Computed values

GGA-PBEsol run on CoLa2N3 [Immm, No. 71] (remark: without LO-TO splitting) finished: highest-frequency Γ mode without LO–TO splitting = 528 cm-1
PET-OMat-S (machine-learned potential) run on AsC2InTa4 [P-6m2, No. 187] finished: shear modulus (VRH average) = 109.7 GPa, E_VRH = 273.7 GPa, C11 = 298.3 GPa, C12 = 84.99 GPa, C13 = 135.3 GPa, C33 = 328.9 GPa
GGA-PBEsol run on Fe3Sn2 [R-3m, No. 166], ε_[0001] = +2%, uniaxial finished: average Poisson strain = -0.324 %
SCAN+rVV10 run on BiSbU [P4/nmm, No. 129], +3.6% (001) biaxial strain finished: net magnetic moment μ = 0.00 μB per atom